Calculated properties

Compound  Symmetry  Case  Theory  Remark  Result
ordered CaSe<sub>0.5</sub>Te<sub>0.5</sub> (11-20) surface  R-3m  4.4 Å thin film  DFT-PBE  -  ⟨d<sub>NN</sub>⟩ 2.846 Å; separation of the film's two opposite outermost atomic planes 2.818 Å; shortest interatomic contact 2.786 Å
CuSnP2  I-42d  (110) surface, 5.9 Å film  DFT-PBE  -  ⟨d<sub>NN</sub>⟩ 2.309 Å; separation of the film's two opposite outermost atomic planes 4.505 Å; shortest interatomic contact 2.221 Å
InGaO3  R3c  (11-20) surface, 7.9 Å film  DFT-PBEsol  -  ⟨d<sub>NN</sub>⟩ 1.939 Å; separation of the film's two opposite outermost atomic planes 6.938 Å; shortest interatomic contact 1.857 Å
HfTiS4  Pc  (010) surface, 6.0 Å film  DFT-PBE  -  ⟨d<sub>NN</sub>⟩ 2.404 Å; separation of the film's two opposite outermost atomic planes 5.159 Å; shortest interatomic contact 2.316 Å
PbS (10-10) surface  P6<sub>3</sub>mc  3.6 Å thin film  DFT-PBE  -  ⟨d<sub>NN</sub>⟩ 2.809 Å; separation of the film's two opposite outermost atomic planes 1.447 Å; shortest interatomic contact 2.809 Å
MnP-type IrSi (0 0 1) surface  Pnma  12.5 Å thin film  DFT-PBEsol  -  ⟨d<sub>NN</sub>⟩ 2.391 Å; separation of the film's two opposite outermost atomic planes 11.35 Å; shortest interatomic contact 2.375 Å
TiW<sub>2</sub> (1 0 0) surface  Fmmm  7.8 Å thin film  DFT-PBEsol  -  ⟨d<sub>NN</sub>⟩ 2.586 Å; separation of the film's two opposite outermost atomic planes 6.281 Å; shortest interatomic contact 2.483 Å
Ta<sub>3</sub>CN<sub>2</sub> (0 1 0) surface  Amm2  9.2 Å thin film  DFT-PBEsol  -  ⟨d<sub>NN</sub>⟩ 2.045 Å; separation of the film's two opposite outermost atomic planes 8.179 Å; shortest interatomic contact 1.978 Å
Ni  -  (11-20)-oriented film, thickness ~8 Å, Pd replacing the outermost Ni atoms  DFT-PBE  -  ⟨d<sub>NN</sub>⟩ 2.458 Å; vertical height h between the lowest and highest atoms 6.685 Å; nearest-neighbour separation between a substitutional atom and the host film 2.520 Å
MnFe<sub>2</sub>Co<sub>2</sub> (0 1 0) surface  Imm2  5.2 Å thin film  DFT-PBEsol  doubtful  ⟨d<sub>NN</sub>⟩ 2.417 Å; separation of the film's two opposite outermost atomic planes 3.892 Å; shortest interatomic contact 2.384 Å
hexagonal MoP (11-20) surface  -  9.7 Å thin film  DFT-PBE  -  ⟨d<sub>NN</sub>⟩ 2.428 Å; separation of the film's two opposite outermost atomic planes 8.405 Å; shortest interatomic contact 2.378 Å
Nb<sub>2</sub>SC (0 1 0) surface  Imm2  9.5 Å thin film  DFT-PBE  -  ⟨d<sub>NN</sub>⟩ 2.278 Å; separation of the film's two opposite outermost atomic planes 8.231 Å; shortest interatomic contact 2.121 Å
SnGeTe2  Cm  (010) surface, 8.6 Å film  DFT-PBEsol  -  ⟨d<sub>NN</sub>⟩ 2.819 Å; separation of the film's two opposite outermost atomic planes 6.656 Å; shortest interatomic contact 2.765 Å
ordered Ga<sub>0.5</sub>Al<sub>0.5</sub>As (1 0 0) surface  Pmn2<sub>1</sub>  4.0 Å thin film  DFT-r2SCAN  -  ⟨d<sub>NN</sub>⟩ 2.386 Å; separation of the film's two opposite outermost atomic planes 2.462 Å; shortest interatomic contact 2.385 Å
BaCdSbF (1 0 0) surface  P4/nmm  7.0 Å thin film  DFT-PBE  -  ⟨d<sub>NN</sub>⟩ 2.715 Å; separation of the film's two opposite outermost atomic planes 5.225 Å; shortest interatomic contact 2.544 Å
rock-salt InN (0 0 1) surface  Fm-3m  4.7 Å thin film  DFT-PBEsol  -  ⟨d<sub>NN</sub>⟩ 2.294 Å; separation of the film's two opposite outermost atomic planes 2.320 Å; shortest interatomic contact 2.294 Å
CoNi<sub>2</sub>Si<sub>6</sub> (1 0 0) surface  I4/mmm  3.8 Å thin film  DFT-PBE  -  ⟨d<sub>NN</sub>⟩ 2.276 Å; separation of the film's two opposite outermost atomic planes 2.832 Å; shortest interatomic contact 2.211 Å
hexagonal TaSi<sub>2</sub> (0001) surface  -  11.0 Å thin film  DFT-PBE  -  ⟨d<sub>NN</sub>⟩ 2.594 Å; separation of the film's two opposite outermost atomic planes 8.995 Å; shortest interatomic contact 2.541 Å
ZrSiC<sub>2</sub> (11-20) surface  R3m  8.2 Å thin film  DFT-r2SCAN  -  ⟨d<sub>NN</sub>⟩ 1.935 Å; separation of the film's two opposite outermost atomic planes 7.006 Å; shortest interatomic contact 1.808 Å
ordered Ta<sub>0.5</sub>Nb<sub>0.5</sub>N (1 0 0) surface  Imm2  7.4 Å thin film  DFT-PBE  -  ⟨d<sub>NN</sub>⟩ 2.147 Å; separation of the film's two opposite outermost atomic planes 5.766 Å; shortest interatomic contact 2.050 Å
O3-NaCoO<sub>2</sub> (11-20) surface  -  8.8 Å thin film  DFT-PBE  -  ⟨d<sub>NN</sub>⟩ 2.003 Å; separation of the film's two opposite outermost atomic planes 7.992 Å; shortest interatomic contact 1.850 Å
NiPt (11-20) surface  P-6m2  5.4 Å thin film  DFT-PBEsol  -  ⟨d<sub>NN</sub>⟩ 2.459 Å; separation of the film's two opposite outermost atomic planes 3.979 Å; shortest interatomic contact 2.410 Å
SnPt<sub>2</sub>Se<sub>6</sub>  C2/m  2D sheet, number of layers: 2  PBE+D3(BJ)  -  ⟨d<sub>NN</sub>⟩ 2.538 Å; vertical height h between the lowest and highest atoms 8.669 Å; mean spacing of neighbouring layers 5.633 Å
NbC  -  (0001)-oriented film, thickness ~9 Å, Al replacing the outermost Nb atoms  DFT-PBE  -  ⟨d<sub>NN</sub>⟩ 2.126 Å; vertical height h between the lowest and highest atoms 6.655 Å; nearest-neighbour separation between a substitutional atom and the host film 2.143 Å
MoAl<sub>2</sub> (0 1 0) surface  Cmmm  12.1 Å thin film  DFT-PBE  -  ⟨d<sub>NN</sub>⟩ 2.643 Å; separation of the film's two opposite outermost atomic planes 10.52 Å; shortest interatomic contact 2.545 Å
clinocervantite (SbO<sub>2</sub>)  -  (0 0 1) face, 9.1 Å thin film  DFT-PBEsol  -  ⟨d<sub>NN</sub>⟩ 1.973 Å; separation of the film's two opposite outermost atomic planes 8.647 Å; shortest interatomic contact 1.926 Å
fcc Pt (1 1 1) surface  -  4.6 Å thin film  DFT-PBE  -  ⟨d<sub>NN</sub>⟩ 2.805 Å; separation of the film's two opposite outermost atomic planes 2.314 Å; shortest interatomic contact 2.805 Å
PbSnSSe (11-20) surface  R3m  4.3 Å thin film  DFT-PBE  -  ⟨d<sub>NN</sub>⟩ 2.695 Å; separation of the film's two opposite outermost atomic planes 2.083 Å; shortest interatomic contact 2.625 Å
Hf<sub>2</sub>ZrS<sub>5</sub>Te  Cm  2D sheet, 1L  PBE+D3(BJ)  -  ⟨d<sub>NN</sub>⟩ 2.570 Å; vertical height h between the lowest and highest atoms 3.420 Å; unit-cell parameter a 3.667 Å; b-axis lattice constant 19.06 Å
bcc Mo (1 1 1) surface  -  6.4 Å thin film  DFT-PBE  -  ⟨d<sub>NN</sub>⟩ 2.618 Å; separation of the film's two opposite outermost atomic planes 5.063 Å; shortest interatomic contact 2.531 Å
B1 MgO (0 0 1) surface  -  10.5 Å thin film  DFT-r2SCAN  -  ⟨d<sub>NN</sub>⟩ 2.091 Å; separation of the film's two opposite outermost atomic planes 8.442 Å; shortest interatomic contact 2.081 Å
ordered Sn<sub>0.5</sub>Ge<sub>0.5</sub>Se  Pmc2<sub>1</sub>  2D sheet, number of layers: 4  rev-vdW-DF2  -  ⟨d<sub>NN</sub>⟩ 2.643 Å; vertical height h between the lowest and highest atoms 19.77 Å; mean spacing of neighbouring layers 5.646 Å